Computed values

HSE06 predicts that Rb5RhSeO2 (space group P4/mmm) has a net spin moment of 0.2 μB per atom.

r²SCAN-L predicts that tetragonal UPt5Al2 (space group #139) has a net spin moment of 0.3 μB per atom.

r2SCAN predicts that monoclinic Co6PtNi (space group #12) (under uniaxial strain of -1.2% in the [100] direction) has a net spin moment of 1.5 μB per atom.

LDA predicts that rock salt NiO (remark: not the ground state) has a net spin moment of 0.0 μB per atom.

LDA+SOC predicts that trigonal YFeI (space group #164) has a net spin moment of 0.3 μB per atom.

BLYP predicts that tetragonal Hf3Co4Ga (space group #123) has a net spin moment of 0.2 μB per atom.

optB86b-vdW predicts that orthorhombic Co2Te (space group #63) has a net spin moment of 0.7 μB per atom.

HSE06 predicts that CdGd3O (space group R-3m) (-3% uniaxial strain along [0001], other dimensions held) has a net spin moment of 0.0 μB per atom.